crystal & space group & system & functional & remark & surface energy per unit area [J m⁻²] & experimental value \\
\hline
NaLiSiH6(110) slab & F-43m & 10.0 Å film & MACE-MPA-0 (machine-learned potential) & - & 0.37 & - \\
rock-salt LaSe(110) slab & - & 12.8 Å film & r2SCAN+D3(BJ) & - & 1.13 & - \\
Cr & Im-3m & (110) surface, 10.1 Å film & ADP (force field) & - & 2.20 & Cr (Im-3m): mean surface energy = 2.3 J/m² (solid at melting point) \\
Fe2PtPd(110) slab & Pmmm & 8.7 Å film & DFT (PBEsol) & - & 2.07 & - \\
ThCr2Si2-type LaCo2P2(101) slab & I4/mmm & 7.1 Å film & DFT (PBEsol) & - & 1.49 & - \\
CaF2-type CoSi2(111) slab & - & 12.4 Å film & r2SCAN meta-GGA & - & 1.69 & - \\
pilsenite (Bi4Te3) & R-3m & (11-20) surface, 8.9 Å film & DFT (PBEsol) & - & 0.47 & - \\
Ag2CuSn(100) slab & Pmn21 & 9.2 Å film & PBE+rVV10L & doubtful: it includes the strain energy of another functional's geometry & 0.82 & - \\
marcasite-type CuSe2(010) slab & - & 12.5 Å film & r2SCAN meta-GGA & doubtful: it includes the strain energy of another functional's geometry & 0.28 & - \\
FeTeS(010) slab & P21/c & 8.9 Å film & BLYP & doubtful: it includes the strain energy of another functional's geometry & 0.11 & - \\
NbMoAs2(11-20) slab & P-6m2 & 4.8 Å film & SevenNet-l3i5 (machine-learned potential) & - & 0.87 & - \\
LiBC5(010) slab & Amm2 & 15.3 Å film & PBEsol+D3(BJ) & doubtful: it includes the strain energy of another functional's geometry & 3.84 & - \\